* monoclinic Zn6S3Se2Te (Cm, No. 8), phosphorus on the sulfur site (P_S) (site 2 of 3), 1 in 9: MACE-MPA-0+D3(BJ) (machine-learned potential) energy of substitution 1.50 eV
* triclinic In2GaPAs2 (P1, No. 1), germanium on the phosphorus site (Ge_P), 1 in 6: r²SCAN+SOC (remark: doubtful: it includes the strain energy of another functional's geometry) energy of substitution 1.52 eV
* CoAgAl3 (P3m1), Sn substituting for Al (8-fold site), 1 in 18: PET-OMAD-S (machine-learned potential) energy of substitution 0.36 eV
* chalcopyrite AgGaS2 (I-42d), W substituting for Ga, 1 in 10: PBEsol energy of substitution 2.94 eV
* monoclinic Zn6S2Se3Te (Cm, No. 8), bromine on the selenium site (Br_Se) (site 2 of 3), 1 in 9: PBEsol (remark: doubtful) energy of substitution 1.50 eV
* filled β-Mn-type Mo3Pd2N, sulfur on the nitrogen site (S_N), 1 in 4: HSE06 energy of substitution 0.86 eV
* orthorhombic Ag2GeSiTe4 (Fmm2, No. 42), indium on the germanium site (In_Ge), 1 in 4: PBEsol+D3 (remark: doubtful: it includes the strain energy of another functional's geometry) energy of substitution -0.51 eV
* orthorhombic HfSnTe4 (Cmc2_1, No. 36), selenium on the tellurium site (Se_Te) (site 4 of 4), 1 in 24: HSE06+D3(BJ) energy of substitution -0.33 eV
* rhombohedral Al8C3N4 (R-3m, No. 166), silver on the aluminum site (Ag_Al) (next to 3 C), 1 in 24: PET-OMAD-S (machine-learned potential) energy of substitution 4.88 eV
* monoclinic W3MoS5Te3 (Pm, No. 6), nitrogen on the sulfur site (N_S) (site 4 of 5), 1 in 10: r²SCAN+D3(BJ)-ATM energy of substitution 1.30 eV
* hexagonal Sr4Pd5Zn3 (P-6m2, No. 187), indium on the zinc site (In_Zn) (site 2 of 2), 1 in 9: HSE06 energy of substitution -0.10 eV
* monoclinic Sr3Ag9In2 (C2/m, No. 12), lanthanum on the strontium site (La_Sr) (18-fold site), 1 in 6: PBEsol energy of substitution 0.08 eV
* tetragonal ordered Sr2Sb0.5As0.5 (P4/mmm, No. 123), calcium on the strontium site (Ca_Sr), 1 in 16: r²SCAN-L (remark: doubtful: it includes the strain energy of another functional's geometry) energy of substitution 0.09 eV
* orthorhombic Hf2Zr2CN (Cmmm, No. 65), chlorine on the nitrogen site (Cl_N), 1 in 4: r²SCAN+D3(BJ) energy of substitution 2.87 eV
* hexagonal YCu2Al3 (P6/mmm, No. 191), mercury on the aluminum site (Hg_Al), 1 in 18: PBEsol energy of substitution 0.31 eV
* monoclinic Mg2C3 (C2/m, No. 12), aluminum on the magnesium site (Al_Mg), 1 in 24: r2SCAN energy of substitution 1.87 eV
* orthorhombic ScNiZn4 (Pmma, No. 51), tungsten on the scandium site (W_Sc), 1 in 4: PBEsol energy of substitution 2.80 eV
* rhombohedral Sc4RhCo2Zn (R-3m, No. 166), nickel on the rhodium site (Ni_Rh), 1 in 4: PBEsol energy of substitution 1.00 eV
* cubic RuPdGa2 (Fm-3m, No. 225), gold on the ruthenium site (Au_Ru), 1 in 8: r²SCAN+rVV10 energy of substitution 1.09 eV
* cubic Ba2SnTiO6 (Fm-3m, No. 225), gallium on the titanium site (Ga_Ti), 1 in 4: optB88-vdW (remark: doubtful: it includes the strain energy of another functional's geometry) energy of substitution 6.09 eV
* rhombohedral CuZn (R-3m, No. 166), hafnium on the zinc site (Hf_Zn), under +1.5% of biaxial strain in the (111) plane, 1 in 16: PET-MAD-S 1.6 (machine-learned potential) energy of substitution 0.57 eV
* Ag3Cu3P2S8 (P1), Hg substituting for Cu (site 2 of 3), 1 in 6: PET-OMat-S (machine-learned potential) energy of substitution 1.03 eV
* triclinic MgZn5SeTe5 (P1, No. 1), bismuth on the zinc site (Bi_Zn) (site 1 of 5), 1 in 10: LDA (remark: doubtful: it includes the strain energy of another functional's geometry) energy of substitution 1.85 eV
* tetragonal CoPt2Ni9 (P4/mmm, No. 123), silver on the platinum site (Ag_Pt), 1 in 8: r2SCAN energy of substitution 1.21 eV